* GdCu2 (Imma, no. 74): DFT-PBE B_0 74 GPa
* LiNbOsSn (F-43m, no. 216): DFT (r2SCAN) B_0 179 GPa